| formula | space group | case | method | remark | result |
|---|---|---|---|---|---|
| amorphous 1:2:1 indium-gallium-zinc oxide | - | Ga atom (bonded to 5 O; 3.64 Å from the defect) at an O vacancy holding one H (charge +1; as H on metal; the missing O was bonded to 1 In and 2 Ga; nearest metals Ga at 1.9 Å, In at 2.1 Å, Ga at 2.4 Å, Zn at 2.8 Å and In at 3.6 Å) | LAK on r²SCAN geometries | such values missed their lab check; a learned potential made the glass | ⁷¹Ga quadrupolar coupling constant C_Q -11.0 MHz |
| surface-chlorinated monoclinic HfO₂(1̄11) (Cl coverage: 9.2 atoms/nm²) | - | reaction Hf(OH)* + 3 Cl* → Hf vacancy + HfCl3(OH)(g) at a top Hf atom (originally bonded to 4 O and 3 Cl), 1.31 nm² cell | RPBE//r²SCAN+rVV10 | not checked against measurements; a state may be metastable; includes the strain of a crowded layer; may include a rearrangement of the surface | desorption energy of the etching product -0.96 eV |
| Si₃H₈* scission to SiH₃SiH₂SiH₂* + H* on Si-terminated RhSi (011) (MnP structure type, axis convention b < a < c) precovered by 10.1 F nm⁻² | - | 1.58 nm² cell | rev-vdW-DF2 | this method missed its lab check on clean surfaces' barriers; the layer has a lower arrangement that the search missed; the surface itself rearranges; counts from the reactant's rearranged layer; may include a further rebuilding of the surface; a lower path, on which other bonds change too, may exist; the barrier may be too low, as DFT didn't follow the whole path; any barrier to entering the layer is left out; DFT didn't follow the whole path | apparent activation barrier, referenced to the gas-phase reactant -0.80 eV |
| zinc-blende ZnS | F-43m | Cl on S's site next to interstitial H, charge 0 | r2SCAN meta-GGA | - | average Bader charge of 2 Zn atoms 1.9 Å from the defect center 0.95 e; average Bader charge of 2 Zn atoms 3.1 Å from the defect center 0.97 e; average Bader charge of 4 S atoms 3.5 Å from the defect center -0.93 e; average Bader charge of 2 Zn atoms 3.9 Å from the defect center 0.95 e; average Bader charge of 3 S atoms 4.4 Å from the defect center -0.93 e; S Bader charge (one atom, 4.7 Å from the defect center) -0.94 e |